Computed values

## TiF2Br2 (Cmmm), -0.8% biaxial strain in the (010) plane
MACE-MPA-0+D3(BJ) (machine-learned potential) results
lowest Γ-point phonon frequency excluding acoustic modes (imaginary reported as negative): 56.85 cm^-1

## PbRuS4 (Cmmm)
PBEsol results
cell length a: 8.162 Å
unit-cell parameter b: 8.215 Å
lattice parameter c: 3.847 Å
D_calc: 5.620 g/cm³
mean distance to the closest neighbouring atom: 2.386 Å